Computed values

* ScSeS [C2/m]: DFT-r2SCAN E_form -1.73 eV/atom